| crystal | system | method | remark | fraction of sites for which q = +1 is the stable charge state [%] | fraction of sites for which q = -1 is the stable charge state [%] | fraction of sites for which q = 0 is the stable charge state [%] |
|---|---|---|---|---|---|---|
| H_O in low-density a-InGaZnO$_{4}$ (4.75 g/cm³) | n = 24 electron-trap sites, E$_{F}$ = E$_{CBM}$ | HISS | a learned potential made the glass; not checked against measurements | 62 | 33 | 4 |